{"formula": "a 4-atom Al cluster on bare TaC(100)", "case": "lowest heaped or upright form", "xc": "r²SCAN+rVV10", "shortest Al-Al internuclear distance in the cluster [Å]": 2.56, "min. distance to a surface carbon atom [Å]": 2.00, "qB(cluster) [e]": 1.89, "cluster net spin magnetic moment from Hirshfeld analysis [μB]": 0.0, "cluster adhesion energy referenced to the unrelaxed gas-phase cluster in its supported shape (positive means bound) [eV]": 8.32}